Ca1 O5 V2 (No. 59), nitrogen on the oxygen site (next to 1 V), 1 out of 20; DFT-HSE06 (remark: not the ground state); unit-cell parameter a: 3.564 Å; cell length b: 11.32 Å; c: 5.014 Å; mean dopant–nearest-neighbour distance: 1.568 Å; relative change in volume per atom: -0.050 %
Ag1 Cs2 F6 Sc1 (No. 225); DFT-HSE06; formation energy: -3.1 eV/atom
Hf1 Se6 Sn2 (No. 148), 2D sheet, 2 layers thick; rVV10; electron affinity: 5.9 eV
Co1 Ge1 La1 N1 (No. 129); DFT-r2SCAN; DOS within ~0.4 eV of E_F: 0.434 states/eV per atom
Au1 Ga1 Hf4 N2 (No. 187), germanium on the gallium site, 1 out of 4; r²SCAN+rVV10; DOS within ~0.4 eV of E_F: 0.318 states/eV per atom
O3 W1 (No. 113), bismuth on the tungsten site, dopant: Bi, 25%; DFT-PBEsol; unit-cell parameter a: 7.793 Å; c: 3.876 Å; average distance from the dopant site to its 6 nearest neighbors: 2.057 Å; relative change in volume per atom: 5.421 %
Ag1 Ba1 Bi1 Te3 (No. 11); DFT-r2SCAN (remark: doubtful); m_h* (harmonic average over directions): 0.679 mₑ
(001)-oriented Fe1 S1 Se1 surface (No. 198), 11.0 Å thick film; DFT-HSE06; electron affinity: 3.4 eV
(001)-oriented Mg1 O4 Ru1 surface (No. 13), 10.1 Å thick film; DFT-r2SCAN; work function φ: 5.9 eV
Cu1 In2 Nb1 (No. 123); optPBE-vdW; DOS within ~0.4 eV of E_F: 0.348 states/eV per atom
Mn1 Ni1 O8 Se2 (No. 164); DFT-PBEsol (remark: not the ground state); maximum site-projected spin moment: 4.389 μ_B
Al1 Mo2 O8 Tl1 (No. 164), neutral molybdenum vacancy defect, 36-atom host supercell; DFT-r2SCAN; average outward displacement of the defect's nearest neighbors: -0.300 Å; max. displacement of host atoms: 1.045 Å